First-principles data

Task: estimate the PBEsol result for O7 P2 Zn2 in C2/c, #15.
Answer: wavenumber of the lowest-lying optical phonon at the Brillouin zone centre (negative if imaginary) 86.70 cm^-1, ε_∞ (isotropic average) 3.155 and long-wavelength refractive index n_∞ averaged over polarisation directions 1.776